Computed values

| formula | case | theory | remark | log10 γ (reaction probability per gas-phase collision with the surface, no blocking by the layer, 300 °C) |
|---|---|---|---|---|
| the reaction SiHCl3* → SiHCl2* + Cl* on Si-terminated Mo3Si(110) precovered with 14.8 F per nm² | 1.35 nm² cell | harmonic transition-state theory on rev-vdW-DF2 | this method missed its lab check on clean surfaces' barriers; the layer has a lower arrangement that the search missed; the barrier may be too high, as the path starts above the reactants' lowest state; the surface itself rearranges; counts from the reactant's rearranged layer; the top may be too high, as its layer is in a higher form than the reactant's; may include a further rebuilding of the surface; a lower path may have been missed | -32.8 |
| the reaction Rh(EtCp)(cod)* → Rh(cyclo[CH2CH2CHCHCH2CHCHCH])(EtCp)* + H* on Rh(111) precovered with 7.6 O per nm² | 1.57 nm² cell, cod: 1,5-cyclooctadiene | harmonic transition-state theory on r²SCAN+rVV10//rev-vdW-DF2 | the same calculation in rev-vdW-DF2 missed its lab check on clean surfaces' barriers; the layer has a lower arrangement that the search missed; the layer rearranges into a higher form than its reference, and a lower one may exist; the search may have missed a lower arrangement of the layer; any barrier to entering the layer is left out; the slab's lower magnetic state isn't used; may be too fast, as any rise to the separated fragments isn't counted | 0.0 |